First-principles data

Calculations on the (010) surface of Ag2AsS3 (space group Imm2) (22.8 Å film) with HSE06 (remark: doubtful: it includes the strain energy of another functional's geometry) yield an E<sub>surf</sub> of 0.2 J m-2.
With PBEsol, we obtain for the (001) surface of ScTaO<sub>4</sub> (scandium tantalum oxide) (space group P2<sub>1</sub>) (film 10.3 angstroms in thickness) an E<sub>surf</sub> of 1.8 J m-2.